We ran HSE06 on a B(Si)-Mn(i) pair in Si (charge +1, spin 5/2, about C3v symmetry, nucleus: Si with 1 B at 2.18 Å, 3 Si at 2.37 to 2.48 Å and 1 Mn at 2.60 Å, 2.6 Å from the atom with the most spin, mean of 3 alike) (remark: the isotropic part lacks core polarization) and found that its ²⁹Si A-tensor principal component of least magnitude is -1.09 MHz, its ²⁹Si hyperfine parameter A2 (principal values ordered by magnitude) is -1.36 MHz and its largest-magnitude principal value of the ²⁹Si hyperfine tensor is -5.68 MHz.
When a B(C)-B(C) pair in 4H-SiC (4H polytype, charge -1, spin 1/2, on the quasi-cubic site of C and the quasi-cubic site of C, about Cs symmetry, nucleus: Si with 3 C at 1.89 to 1.90 Å and 1 B at 1.92 Å, 1.92 Å from the atom with the most spin, mean of 2 alike) is calculated with HSE06 (remark: the isotropic part lacks core polarization), the ²⁹Si A-tensor principal component of least magnitude is 12.7 MHz, the ²⁹Si hyperfine parameter A2 (principal values ordered by magnitude) is 13.3 MHz and the largest-magnitude principal value of the ²⁹Si hyperfine tensor is 14.3 MHz.
We ran HSE06 on a Ti(Si)-H(i) pair in β-Si3N4 (No. 176) (charge 0, spin 1/2, about Cs symmetry, nucleus: Si with 4 N at 1.69 to 1.76 Å, 2.96 Å from the atom with the most spin, mean of 2 alike) (remark: the isotropic part lacks core polarization) and found that its ²⁹Si A-tensor principal component of least magnitude is -4.06 MHz, its ²⁹Si hyperfine parameter A2 (principal values ordered by magnitude) is -4.85 MHz and its largest-magnitude principal value of the ²⁹Si hyperfine tensor is -5.56 MHz.
When a N(O)-v(O) pair in sinoite (Si2N2O) (charge 0, spin 1/2, about Cs symmetry, nucleus: Si with 1 O at 1.63 Å and 3 N at 1.72 Å, 4.16 Å from the atom with the most spin, mean of 2 alike) is calculated with HSE06 (remark: the isotropic part lacks core polarization), the ²⁹Si A-tensor principal component of least magnitude is -5.40 MHz, the ²⁹Si hyperfine parameter A2 (principal values ordered by magnitude) is -5.56 MHz and the largest-magnitude principal value of the ²⁹Si hyperfine tensor is -7.94 MHz.